Calculated properties

PBE0-D3(BJ)/SMD//B3LYP-D4 gives the aqueous cleavage of the Ga-Sb bond of Ga(OH)2(H2O)-SbH2 (a cluster model of GaSb) by H3PO4 (3 further explicit waters, etchant at 1 mol/L, a path on which the metal first binds the new group) (remark: this method missed its lab check; in ωB97M-V/SMD it lies below a neighboring minimum, so is no barrier from that side; the vibrations don't confirm a saddle; includes the metal's uptake of water; the metal may hold too few waters) a G_rel of the 3rd TS (Ga-Sb bond-breaking step, T = 25 °C, zero at isolated reactants) of 21.7 kJ/mol.
r²SCAN-D4/SMD//B3LYP-D4 gives the scission by HF(aq) with H3PO4(aq) of the Si–N bond in the Si(NH2)F2-N(SiH3)2 cluster model of SiN_x (3 additional explicit water molecules, 1 M preassociated etchant, associative pathway) (remark: this method missed its lab check; in ωB97M-V/SMD it lies below a neighboring minimum, so is no barrier from that side) a TS3 Gibbs energy vs. free reactants (2 H transfers, 25 °C) of -59.3 kJ/mol.
ωB97M-V/C-PCM//B3LYP-D4 predicts that aqueous-phase scission of the hafnium–oxygen bond in Hf(OH)3-OHf(OH)3 (a molecular model for HfO2) by the HF2⁻ ion (2 additional explicit waters, etchant concentration 1 mol/L, via initial coordination of the entering group to the metal) (remark: this method missed its lab check; includes the metal's uptake of water; the metal may hold too few waters; forms with a further bridge, which can be much lower, were left out) has a ΔG‡ for Hf-F bond formation via TS3 measured from the separated reactants at 25 °C of -145.4 kJ/mol.
DLPNO-CCSD(T)/CBS//B3LYP-D4 plus ωB97M-V/SMD solvation predicts that aqueous cleavage of the Si-P bond in SiF3-PH2 (cluster model of phosphorus-doped silicon) by OH⁻ (3 additional explicit H₂O, etchant at 1 mol L⁻¹, associative reaction path) (remark: this method missed its lab check; in ωB97M-V/SMD it lies below a neighboring minimum, so is no barrier from that side) has a Gibbs free energy of TS3 (H transfer) relative to the separated reactants at 25 °C of -41.9 kJ/mol.
ωB97M-V/SMD//B3LYP-D4 gives Si–Ge bond oxidation in SiH(GeH3)(OH)-GeH3 (SiGe cluster model) by aqueous H2SO5 (3 more explicit waters, c(etchant) = 1 mol/L, etchant preassembled, oxidation in multiple steps) (remark: this method missed its lab check; probably too high, as this functional overestimates saddles with a long O-O bond) a Gibbs energy of the third transition state relative to the separated reactants (Si-O forms, Ge-O forms, Si-Ge breaks, O-O breaks and H transfer, 25 °C) of 93.2 kJ/mol.
PBE0-D3(BJ)/SMD//B3LYP-D4 predicts that neutral Si–Ge bond hydrolysis in Si(GeH3)(OH)2–GeH3 (SiGe cluster model) in water (associative pathway in pure water, 6 extra explicit H2O) (remark: this method missed its lab check; in ωB97M-V/SMD it lies below a neighboring minimum, so is no barrier from that side) has a Gibbs free energy of TS3 (H transfer) relative to the separated reactants at 25 °C of 31.4 kJ/mol.
ωB97M-V/C-PCM//B3LYP-D4 gives the aqueous oxidation of the Ga-P bond of Ga(OH)2(H2O)-PH2 (a cluster model of GaP) by H2O2 (3 further explicit waters, etchant at 1 mol/L, multistep oxidation) (remark: this method missed its lab check; probably too high, as this functional overestimates saddles with a long O-O bond; includes the metal's uptake of water; the metal may hold too few waters) a Gibbs energy of the third transition state relative to the separated reactants (P-O forming, Ga-P breaking, O-O breaking and H transfer, 25 °C) of 83.0 kJ/mol.
ωB97M-V/C-PCM//B3LYP-D4 predicts that Si–N bond cleavage in Si(NH2)(OH)2-N(SiH3)2 (a silicon nitride cluster model) by OH⁻ with N(CH3)4⁺ in aqueous solution (3 additional explicit water molecules, 1 M preassociated etchant, associative pathway) (remark: this method missed its lab check; in ωB97M-V/SMD it lies below a neighboring minimum, so is no barrier from that side) has a Gibbs free energy of TS3 (H transfer) relative to the separated reactants at 25 °C of 2.7 kJ/mol.
ωB97M-V/SMD//B3LYP-D4 gives Si-Si bond cleavage in Si(SiH3)F2-SiH3 (a cluster model of silicon) by OH⁻ in aqueous solution (no added explicit waters, c(etchant) = 1 mol dm⁻³, via an associative pathway) (remark: this method missed its lab check; in ωB97M-V/SMD it lies below a neighboring minimum, so is no barrier from that side; with so few waters the separated reactants lie too high, so the etchant seems too reactive) a Gibbs free energy of TS3 (H transfer) relative to the separated reactants at 25 °C of -90.1 kJ/mol.
r²SCAN-D4/SMD//B3LYP-D4 gives the breaking of the silicon-silicon bond in SiF3-SiH(SiH3)2 (a molecular model of silicon) by HF under aqueous conditions (3 additional explicit H₂O, etchant at 1 mol L⁻¹, associative reaction path) (remark: this method missed its lab check; no saddle was found, so a constrained structure stands in for it) a Gibbs free energy of the third transition state (Si–O bond formation with 2 H transfers) relative to the separated reactants at 25 °C of 73.2 kJ/mol.
LC-ωPBE-D3(BJ)/SMD//B3LYP-D4 predicts that the aqueous cleavage of the Ta-O bond of TaO(OH)2-OTaO(OH)2 (a cluster model of Ta2O5) by acetic acid (3 further explicit waters, etchant at 1 mol/L, a path on which the metal first binds the new group) (remark: this method missed its lab check; in ωB97M-V/SMD it lies below a neighboring minimum, so is no barrier from that side; includes the metal's uptake of water; the metal may hold too few waters; forms with a further bridge, which can be much lower, were left out) has a Gibbs free energy of TS3 (H transfer) relative to the separated reactants at 25 °C of -67.6 kJ/mol.
ωB97M-V/SMD//B3LYP-D4 gives acetic-acid-assisted hydrolysis of the Si-O bond in SiF3-OSi(OH)3, a cluster model of SiO2, in aqueous solution (3 additional explicit H₂O, etchant at 1 mol L⁻¹, associative reaction path) (remark: this method missed its lab check; in ωB97M-V/SMD it lies below a neighboring minimum, so is no barrier from that side) a TS3 Gibbs energy vs. free reactants (2 H transfers, 25 °C) of 19.8 kJ/mol.
ωB97M-V/C-PCM//B3LYP-D4 predicts that HF attack on a Ga(OH)2(H2O)-AsH2 cluster representing GaAs with Ga–As bond rupture in aqueous medium (no additional explicit H2O molecules, 1 mol/L etchant, path in which the incoming group first binds to the metal) (remark: this method missed its lab check; in ωB97M-V/SMD it lies below a neighboring minimum, so is no barrier from that side; the vibrations don't confirm a saddle; includes the metal's uptake of water; the metal may hold too few waters) has a G_rel of the 3rd TS (Ga-As bond-breaking step, T = 25 °C, zero at isolated reactants) of -13.6 kJ/mol.
LC-ωPBE-D3(BJ)/SMD//B3LYP-D4 predicts that water attack facilitated by H3PO4(aq) on the SiN_x model cluster Si(NH2)3-NHSiH3 with rupture of the Si–N bond (3 additional explicit H₂O, etchant at 1 mol L⁻¹, associative reaction path) (remark: this method missed its lab check; in ωB97M-V/SMD it lies below a neighboring minimum, so is no barrier from that side) has a Gibbs free energy of TS3 (H transfer) relative to the separated reactants at 25 °C of -55.2 kJ/mol.
DLPNO-CCSD(T)/CBS//B3LYP-D4 plus ωB97M-V/SMD solvation predicts that the rupture of the Si–N linkage of Si(NH2)3–NH2 (a molecular model of silicon nitride) on reaction with the F⁻ ion in water (4 additional explicit H₂O, etchant at 1 mol L⁻¹, associative reaction path) (remark: this method missed its lab check) has a G_rel of the 3rd TS (Si-N bond-breaking step, T = 25 °C, zero at isolated reactants) of 50.5 kJ/mol and a ΔG(separated reactants → product complex) at 25 °C of -15.0 kJ/mol.
ωB97M-V/C-PCM//B3LYP-D4 predicts that the aqueous cleavage of the B-O bond of B(OH)F-OSi(OH)3 (a cluster model of borosilicate glass) by F⁻ with NH4⁺ (3 additional explicit water molecules, 1 M preassociated etchant, associative pathway) (remark: this method missed its lab check; no saddle was found, so a constrained structure stands in for it) has a G_rel of the 3rd TS (B-O bond-breaking step, T = 25 °C, zero at isolated reactants) of 46.7 kJ/mol.
ωB97M-V/C-PCM//B3LYP-D4 predicts that the aqueous cleavage of the Al-P bond of Al(OH)2(H2O)-PH2 (a cluster model of AlP) by HF (3 further explicit waters, etchant at 1 mol/L, a path on which the metal first binds the new group) (remark: this method missed its lab check; no saddle was found, so a constrained structure stands in for it; includes the metal's uptake of water; the metal may hold too few waters) has a G_rel of the 3rd TS (Al-P bond-breaking step, T = 25 °C, zero at isolated reactants) of -106.2 kJ/mol.
LC-ωPBE-D3(BJ)/SMD//B3LYP-D4 gives the aqueous HF + HCl etch step that breaks the Si-N bond of the SiCN model cluster Si(CH3)2(NH2)-NHSiH3 (3 additional explicit water molecules, 1 M preassociated etchant, associative pathway) (remark: this method missed its lab check; the vibrations don't confirm a saddle) a G_rel of the 3rd TS (Si-N bond-breaking step, T = 25 °C, zero at isolated reactants) of -56.5 kJ/mol.
ωB97M-V/C-PCM//B3LYP-D4 gives the Si-Si bond rupture of SiHF-Si under attack by F⁻ (with NH4⁺) in aqueous solution, on an edge of a ten-atom cage of silicon with H caps, as on a (100) face (cluster model) (3 additional explicit water molecules, 1 M preassociated etchant, associative pathway) (remark: this method missed its lab check; in ωB97M-V/SMD it lies below a neighboring minimum, so is no barrier from that side) a ΔG‡ for Si-O bond formation via TS3 measured from the separated reactants at 25 °C of 48.8 kJ/mol.
LC-ωPBE-D3(BJ)/SMD//B3LYP-D4 predicts that Si(OH)F2-OH + H2O (H3PO4-assisted) in water, Si-O bond cleavage (3 additional explicit H₂O, etchant at 1 mol L⁻¹, associative reaction path) (remark: this method missed its lab check; in ωB97M-V/SMD it lies below a neighboring minimum, so is no barrier from that side) has a Gibbs free energy of TS3 (H transfer) relative to the separated reactants at 25 °C of 20.4 kJ/mol.
DLPNO-CCSD(T)/CBS//B3LYP-D4 plus ωB97M-V/SMD solvation predicts that the aqueous-phase attack of the OH⁻ ion that cleaves the Si–N bond of SiF3-NHSiH3 (a cluster representing silicon nitride) (4 additional explicit H₂O, etchant at 1 mol L⁻¹, associative reaction path) (remark: this method missed its lab check; in ωB97M-V/SMD it lies below a neighboring minimum, so is no barrier from that side) has a Gibbs free energy of TS3 (H transfer) relative to the separated reactants at 25 °C of -15.9 kJ/mol and a Gibbs free energy of the fourth transition state (Si-N bond cleavage) relative to the separated reactants at 25 °C of -36.7 kJ/mol.